Calculated properties

Q: What does HSE06 give for a fluorine–sulfur defect pair (FO–SO) in m-hafnium oxide (charge 0, spin 1/2, on the O site with 3 Hf at a mean 2.08 Å and the O site with 3 Hf at a mean 2.08 Å, about C1 symmetry, nucleus: F with 3 Hf at 2.14 to 2.30 Å, part of the defect, 2.3 Å from the atom with the most spin) (remark: this charge is never the stable one; in a test radical the isotropic part was over 25% off the all-electron value)?
A: The smallest-magnitude principal value of the ¹⁹F hyperfine tensor is 49.0 MHz, the principal value of A(¹⁹F) with the second-largest magnitude is 53.2 MHz, the largest-magnitude principal value of the ¹⁹F hyperfine tensor is 98.9 MHz and the core-electron contribution A1c to the ¹⁹F Fermi contact term is -5.56 MHz.

Task: estimate the HSE06 result for a germanium–fluorine defect pair (Ge_Zr–F_i) in m-zirconia (charge 0, spin 1/2, about C1 symmetry, nucleus: F with 3 Zr at 2.15 to 2.64 Å and 3 O at 2.40 to 2.46 Å, part of the defect, 2.4 Å from the atom with the most spin) (remark: a lower, rearranged state exists; in a test radical the isotropic part was over 25% off the all-electron value).
Answer: smallest-magnitude principal value of the ¹⁹F hyperfine tensor -1.95 MHz, principal value of A(¹⁹F) with the second-largest magnitude -6.29 MHz, largest-magnitude principal value of the ¹⁹F hyperfine tensor -12.3 MHz and core-electron contribution A1c to the ¹⁹F Fermi contact term -0.81 MHz

Q: What does HSE06 give for a fluorine–yttrium defect pair (FO–YGe) in hexagonal germanium dioxide (charge -1, spin 1/2, about C1 symmetry, nucleus: F with 1 Y at 2.16 Å and 1 Ge at 2.17 Å, part of the defect, 2.17 Å from the atom with the most spin) (remark: this charge is never the stable one; in a test radical the isotropic part was over 25% off the all-electron value)?
A: The smallest-magnitude principal value of the ¹⁹F hyperfine tensor is 380 MHz, the principal value of A(¹⁹F) with the second-largest magnitude is 384 MHz, the largest-magnitude principal value of the ¹⁹F hyperfine tensor is 1024 MHz and the core-electron contribution A1c to the ¹⁹F Fermi contact term is -142 MHz.